tetragonal Pb2SnS2Se in No. 139, biaxially strained by -0.75% in the (001) plane
functional: PET-OMat-S (machine-learned potential)
energy relative to the unstrained cell: 1.264 meV/atom
mean in-plane stress, positive in tension: -1.007 GPa

BN in F-43m, -1% uniaxial strain along [110]
functional: PBE+D3(BJ)
energy relative to the unstrained cell: 1.762 meV/atom
uniaxial stress, positive in tension: -9.339 GPa

tetragonal ordered Sc0.5Al0.5N in No. 115, biaxially strained by +1% in the (001) plane
functional: PET-OMAD-S (machine-learned potential)
energy relative to the unstrained cell: 1.416 meV/atom
mean in-plane stress, positive in tension: 1.777 GPa

Zn2STe in P3m1, +3% biaxial strain in the (0001) plane, other dimensions held
functional: Stillinger-Weber (force field)
energy relative to the unstrained cell: 29.90 meV/atom
mean in-plane stress, positive in tension: 5.847 GPa

antifluorite disodium selenide in No. 225, biaxially strained by +1% in the (111) plane
functional: r2SCAN meta-GGA
energy relative to the unstrained cell: 0.288 meV/atom
mean in-plane stress, positive in tension: 0.404 GPa

α-quartz silicon(IV) oxide in No. 152, biaxially strained by -1.5% in the (0001) plane
functional: Vashishta (force field)
energy relative to the unstrained cell: 1.344 meV/atom
mean in-plane stress, positive in tension: -1.169 GPa

zinc-blende ZnSe in No. 216, biaxially strained by +2% in the (001) plane
functional: PET-OMat-S+D3(BJ) (machine-learned potential)
energy relative to the unstrained cell: 4.008 meV/atom
mean in-plane stress, positive in tension: 1.383 GPa

trigonal SrAlGeH in No. 156, biaxially strained by +2% in the (0001) plane
functional: SevenNet-0 (machine-learned potential)
energy relative to the unstrained cell: 3.887 meV/atom
mean in-plane stress, positive in tension: 1.516 GPa

SiGe in P-3m1, +2.4% uniaxial strain along [0001]
functional: GFN1-xTB (tight binding)
energy relative to the unstrained cell: 5.453 meV/atom
uniaxial stress, positive in tension: 3.103 GPa

orthorhombic ordered In0.5Al0.5P0.5As0.5 in No. 25, biaxially strained by -1% in the (001) plane
functional: PET-OMAD-S (machine-learned potential)
energy relative to the unstrained cell: 1.384 meV/atom
mean in-plane stress, positive in tension: -0.933 GPa

3C-carborundum in No. 216, -2.4% axial strain in the [110] direction
functional: MACE-MPA-0 (machine-learned potential)
energy relative to the unstrained cell: 7.823 meV/atom
uniaxial stress, positive in tension: -9.998 GPa

rock-salt CaS in Fm-3m, -0.8% biaxial strain in the (111) plane
functional: DFT-LDA
energy relative to the unstrained cell: 1.140 meV/atom
mean in-plane stress, positive in tension: -1.018 GPa

AlBN2 in Cm, +1% biaxial strain in the (001) plane
functional: DFT-LDA
energy relative to the unstrained cell: 2.883 meV/atom
mean in-plane stress, positive in tension: 5.188 GPa

tetragonal In (indium metal) in No. 139, +2.4% [100] uniaxial strain, lateral dimensions fixed
functional: MACE-MPA-0 (machine-learned potential)
remark: doubtful
energy relative to the unstrained cell: 1.616 meV/atom
uniaxial stress, positive in tension: 0.785 GPa

trigonal MgGeN2 (magnesium germanium nitride) in No. 156, +1.5% (0001) biaxial strain, out-of-plane dimension fixed
functional: SevenNet-l3i5 (machine-learned potential)
energy relative to the unstrained cell: 5.808 meV/atom
mean in-plane stress, positive in tension: 4.863 GPa

orthorhombic ordered Sn0.25Si0.75 in No. 42, biaxially strained by +1% in the (001) plane
functional: r2SCAN meta-GGA
energy relative to the unstrained cell: 2.048 meV/atom
mean in-plane stress, positive in tension: 1.319 GPa